DFT results

At the rev-vdW-DF2 level, the band of the symmetric Si-O stretch of O bonded to C and Si (mixed with the skeletal bend at Si bonded to C and three O; one mode per cell) at the reacting site after the step O-H* + SiPh(OMe)3 → O-SiPh(OMe)2* + MeOH on a-SiO2 (4.1 OH/nm²) (slab model with a cell area of 1.5 nm²) (remark: such values missed their lab check in r2SCAN+rVV10; one small patch, and a learned potential made the glass; the product may have lower forms) shows a harmonic frequency ω of 755 cm⁻¹. According to r²SCAN+rVV10, the band of the rock of CH3 bonded to Si (the higher in wavenumber of 2 such; 3 modes per cell) at the reacting site after the step O-H* + SiMe3(NMe2) → O-SiMe3* + HNMe2 on amorphous Al2O3 with 7.2 OH per nm² (1.1 nm² cell) (remark: such values missed their lab check in r2SCAN+rVV10; one small patch, and a learned potential made the glass; the product may have lower forms) has an ω_harm (intensity-weighted mean) of 852 cm⁻¹ and a harmonic frequency ω of the deuterated analog (D for H) of 732 cm⁻¹. At the GGA-PBEsol level, the band of the rock of CH3 bonded to Si (mixed with the antisymmetric Si-C stretch of CH3 bonded to Si; the 3rd highest in wavenumber of 3 such; 2 modes per cell) at the reacting site after the step Si-H* + SiMe3(NMe2) → Si-SiMe3* + HNMe2 on Si(110) slab with a single H atom adsorbed on every top-layer atom (slab model with a cell area of 1.3 nm²) (remark: the product may have lower forms) shows an ω_harm (intensity-weighted mean) of 665 cm⁻¹. At the ωB97X-D3(BJ) level, gaseous IrOI2 (name: diiodooxoiridium) shows an ω_harm (mode 1 of 6, numbered by increasing wavenumber) of 58 cm⁻¹, an ω_harm (mode 2 of 6, numbered by increasing wavenumber) of 98 cm⁻¹, an ω_harm (mode 3 of 6, numbered by increasing wavenumber) of 179 cm⁻¹, an ω_harm (mode 4 of 6, numbered by increasing wavenumber) of 218 cm⁻¹, an ω_harm (mode 5 of 6, numbered by increasing wavenumber) of 269 cm⁻¹ and an ω_harm (mode 6 of 6, numbered by increasing wavenumber) of 1063 cm⁻¹. According to GGA-PBEsol, the band of the bend of OH bonded to two Hf (the highest in wavenumber of 3 such; one mode per cell) at the reacting site after the step OH* + EtSH → SEt* + H2O on hydroxylated m-HfO2(-111) surface (OH coverage: 2.3 nm⁻² terminal, 2.3 nm⁻² bridging) (slab model with a cell area of 1.3 nm²) (remark: such values missed their lab check in r2SCAN+rVV10; the product may have lower forms) has a harmonic frequency ω of 1104 cm⁻¹. According to GGA-PBEsol, the band of the bend of CH bonded to C and Si (the higher in wavenumber of 2 such; one mode per cell) at the reacting site after the step C2H2(g) → C2H2* (at the two atoms of one dimer (bare Si and bare Si)) on otherwise H-covered 3C-SiC(001)-2×1 (slab model with a cell area of 1.5 nm²) (remark: the product may have lower forms) has a harmonic frequency ω of 1210 cm⁻¹. According to RPBE at r²SCAN's lattice, C on Si's site next to Mg on Si's site in beta-Si3N4 (P63/m) (charge -2, C1 symmetry, local vibrational mode: the 3rd highest of 3 found about its light atoms, mostly of atoms other than the defect's C, in a phonon gap) (remark: its lab check passed, but had no case like this; further local modes may be missing) has a harmonic frequency ω of 782 cm⁻¹. According to ωB97X-D3(BJ), gaseous Rh(NH2)⁺ (quartet, cation of: amidorhodium) has an ω_harm (mode 1 of 6, numbered by increasing wavenumber) of 520 cm⁻¹, an ω_harm (mode 2 of 6, numbered by increasing wavenumber) of 650 cm⁻¹, an ω_harm (mode 3 of 6, numbered by increasing wavenumber) of 693 cm⁻¹, an ω_harm (mode 4 of 6, numbered by increasing wavenumber) of 1574 cm⁻¹, an ω_harm (mode 5 of 6, numbered by increasing wavenumber) of 3491 cm⁻¹ and an ω_harm (mode 6 of 6, numbered by increasing wavenumber) of 3588 cm⁻¹.